Computed values

Within HISS, an O vacancy near the interface of amorphous Al2O3 on β-Ga2O3(-201) (1.4 Å into the amorphous Al2O3 from interface 1, at a site bonded to 3 Al) (remark: one site in one model; a metastable level in HSE06; a lower structure may be missing; the same calculation in HSE06 missed its lab check) is found to have a transition level above valence band of β-Ga2O3 (+2/+1) of 4.93 eV.